formula  space group  method  result
Sr2Pd2Si  No. 15  DFT-r2SCAN  free-carrier plasma energy without interband screening 2.77 eV; minimum principal-axis bare plasma energy ħω_p,min 1.82 eV; energy of the lowest plasmon mode 11.15 eV; plasmonic FOM (−Re ε/Im ε) at 633 nm 0.26; solar absorptance α_s (opaque) 45 %; luminous transmittance T_lum for a 10 nm thin film 37 %
NiAg2Zn3  No. 65  DFT-r2SCAN  free-carrier plasma energy without interband screening 7.56 eV; minimum principal-axis bare plasma energy ħω_p,min 7.40 eV; energy of the lowest plasmon mode 11.21 eV; plasmonic FOM (−Re ε/Im ε) at 633 nm 0.96; solar absorptance α_s (opaque) 27 %; luminous transmittance T_lum for a 10 nm thin film 40 %
LaIr2Al10  No. 63  DFT-r2SCAN  free-carrier plasma energy without interband screening 2.67 eV; minimum principal-axis bare plasma energy ħω_p,min 2.49 eV; energy of the lowest plasmon mode 16.40 eV; solar absorptance α_s (opaque) 40 %; luminous transmittance T_lum for a 10 nm thin film 14 %; energy width ΔE of the hyperbolic window 0.00 eV
ScRu5Ga6  No. 71  DFT-r2SCAN  free-carrier plasma energy without interband screening 3.61 eV; minimum principal-axis bare plasma energy ħω_p,min 2.98 eV; energy of the lowest plasmon mode 19.47 eV; solar absorptance α_s (opaque) 45 %; luminous transmittance T_lum for a 10 nm thin film 26 %; energy width ΔE of the hyperbolic window 0.00 eV
MgAu8Ge2  No. 12  DFT-r2SCAN  free-carrier plasma energy without interband screening 5.15 eV; minimum principal-axis bare plasma energy ħω_p,min 4.68 eV; plasmonic FOM (−Re ε/Im ε) at 633 nm 0.99; solar absorptance α_s (opaque) 25 %; luminous transmittance T_lum for a 10 nm thin film 23 %; energy width ΔE of the hyperbolic window 0.00 eV
Sr2Ag3In4Ga  P-4m2  DFT-r2SCAN  free-carrier plasma energy without interband screening 5.19 eV; minimum principal-axis bare plasma energy ħω_p,min 4.06 eV; energy of the lowest plasmon mode 10.73 eV; plasmonic FOM (−Re ε/Im ε) at 633 nm 0.92; solar absorptance α_s (opaque) 32 %; luminous transmittance T_lum for a 10 nm thin film 35 %
Pd3Au2In4  C2/m  DFT-r2SCAN  free-carrier plasma energy without interband screening 5.85 eV; minimum principal-axis bare plasma energy ħω_p,min 4.94 eV; energy of the lowest plasmon mode 11.70 eV; plasmonic FOM (−Re ε/Im ε) at 633 nm 0.79; solar absorptance α_s (opaque) 30 %; luminous transmittance T_lum for a 10 nm thin film 30 %
Ca3YPd8  No. 160  DFT-r2SCAN  free-carrier plasma energy without interband screening 3.61 eV; minimum principal-axis bare plasma energy ħω_p,min 3.46 eV; energy of the lowest plasmon mode 8.79 eV; plasmonic FOM (−Re ε/Im ε) at 633 nm 0.32; solar absorptance α_s (opaque) 40 %; luminous transmittance T_lum for a 10 nm thin film 29 %
CeNi9Si2  I41/amd  DFT-r2SCAN  free-carrier plasma energy without interband screening 2.76 eV; minimum principal-axis bare plasma energy ħω_p,min 1.87 eV; energy of the lowest plasmon mode 15.80 eV; plasmonic FOM (−Re ε/Im ε) at 633 nm 0.44; solar absorptance α_s (opaque) 32 %; luminous transmittance T_lum for a 10 nm thin film 19 %
Ce2CrIrP2O2  No. 115  DFT-r2SCAN  free-carrier plasma energy without interband screening 1.87 eV; minimum principal-axis bare plasma energy ħω_p,min 1.02 eV; energy of the lowest plasmon mode 16.18 eV; solar absorptance α_s (opaque) 61 %; luminous transmittance T_lum for a 10 nm thin film 44 %; energy width ΔE of the hyperbolic window 0.00 eV
BaTiCuAs2  No. 119  DFT-r2SCAN  free-carrier plasma energy without interband screening 2.15 eV; minimum principal-axis bare plasma energy ħω_p,min 1.49 eV; energy of the lowest plasmon mode 11.94 eV; solar absorptance α_s (opaque) 66 %; luminous transmittance T_lum for a 10 nm thin film 41 %; energy width ΔE of the hyperbolic window 0.00 eV
Ti2Ta6W  No. 164  DFT-r2SCAN  free-carrier plasma energy without interband screening 4.46 eV; minimum principal-axis bare plasma energy ħω_p,min 4.39 eV; energy of the lowest plasmon mode 21.10 eV; plasmonic FOM (−Re ε/Im ε) at 633 nm 0.42; solar absorptance α_s (opaque) 34 %; luminous transmittance T_lum for a 10 nm thin film 36 %
WMoCr2  No. 225  DFT-r2SCAN  free-carrier plasma energy without interband screening 5.84 eV; energy of the lowest plasmon mode 11.59 eV; solar absorptance α_s (opaque) 37 %; luminous transmittance T_lum for a 10 nm thin film 12 %; mean imaginary dielectric constant ε₂ due to interband transitions at wavelengths of 800 to 2500 nm 39
Y4Ru3Ag  P4/mmm  DFT-r2SCAN  free-carrier plasma energy without interband screening 4.25 eV; minimum principal-axis bare plasma energy ħω_p,min 4.06 eV; energy of the lowest plasmon mode 11.39 eV; plasmonic FOM (−Re ε/Im ε) at 633 nm 0.33; solar absorptance α_s (opaque) 41 %; luminous transmittance T_lum for a 10 nm thin film 33 %
ScZr2Ti2  P4/mbm  DFT-r2SCAN  free-carrier plasma energy without interband screening 3.54 eV; minimum principal-axis bare plasma energy ħω_p,min 2.55 eV; energy of the lowest plasmon mode 8.89 eV; plasmonic FOM (−Re ε/Im ε) at 633 nm 0.08; solar absorptance α_s (opaque) 40 %; luminous transmittance T_lum for a 10 nm thin film 18 %
YZn3Mn4O12  No. 204  r²SCAN+U  free-carrier plasma energy without interband screening 2.31 eV; solar absorptance α_s (opaque) 75 %; luminous transmittance T_lum for a 10 nm thin film 59 %; mean imaginary dielectric constant ε₂ due to interband transitions at wavelengths of 800 to 2500 nm 2.4
CaRhIn4  No. 63  DFT-r2SCAN  free-carrier plasma energy without interband screening 4.75 eV; minimum principal-axis bare plasma energy ħω_p,min 4.21 eV; energy of the lowest plasmon mode 11.73 eV; plasmonic FOM (−Re ε/Im ε) at 633 nm 0.53; solar absorptance α_s (opaque) 32 %; luminous transmittance T_lum for a 10 nm thin film 25 %
Sc3Ir2Ga4  No. 12  DFT-r2SCAN  free-carrier plasma energy without interband screening 3.78 eV; minimum principal-axis bare plasma energy ħω_p,min 3.40 eV; energy of the lowest plasmon mode 16.68 eV; solar absorptance α_s (opaque) 47 %; luminous transmittance T_lum for a 10 nm thin film 26 %; energy width ΔE of the hyperbolic window 0.00 eV
YNi2In3  No. 191  DFT-r2SCAN  free-carrier plasma energy without interband screening 5.01 eV; minimum principal-axis bare plasma energy ħω_p,min 4.93 eV; energy of the lowest plasmon mode 12.85 eV; solar absorptance α_s (opaque) 44 %; luminous transmittance T_lum for a 10 nm thin film 25 %; energy width ΔE of the hyperbolic window 0.00 eV
HfTi3CN3  No. 221  DFT-r2SCAN  free-carrier plasma energy without interband screening 6.45 eV; energy of the lowest plasmon mode 15.32 eV; plasmonic FOM (−Re ε/Im ε) at 633 nm 0.84; solar absorptance α_s (opaque) 36 %; luminous transmittance T_lum for a 10 nm thin film 63 %; mean imaginary dielectric constant ε₂ due to interband transitions at wavelengths of 800 to 2500 nm 13
WRu2Pt4  No. 12  DFT-r2SCAN  free-carrier plasma energy without interband screening 4.92 eV; minimum principal-axis bare plasma energy ħω_p,min 4.51 eV; plasmonic FOM (−Re ε/Im ε) at 633 nm 0.40; solar absorptance α_s (opaque) 26 %; luminous transmittance T_lum for a 10 nm thin film 12 %; energy width ΔE of the hyperbolic window 0.00 eV
Sr2InBiAs  P21/m  r²SCAN+rVV10  free-carrier plasma energy without interband screening 4.03 eV; minimum principal-axis bare plasma energy ħω_p,min 0.61 eV; energy of the lowest plasmon mode 11.79 eV; solar absorptance α_s (opaque) 49 %; luminous transmittance T_lum for a 10 nm thin film 48 %; energy width ΔE of the hyperbolic window 1.18 eV
Ti3Ni5  No. 72  DFT-r2SCAN  free-carrier plasma energy without interband screening 2.51 eV; minimum principal-axis bare plasma energy ħω_p,min 2.14 eV; energy of the lowest plasmon mode 13.55 eV; solar absorptance α_s (opaque) 44 %; luminous transmittance T_lum for a 10 nm thin film 16 %; energy width ΔE of the hyperbolic window 0.00 eV
SrCuAuP  P4/nmm  DFT-r2SCAN  free-carrier plasma energy without interband screening 4.49 eV; minimum principal-axis bare plasma energy ħω_p,min 1.58 eV; energy of the lowest plasmon mode 6.99 eV; plasmonic FOM (−Re ε/Im ε) at 633 nm 0.14; solar absorptance α_s (opaque) 48 %; luminous transmittance T_lum for a 10 nm thin film 52 %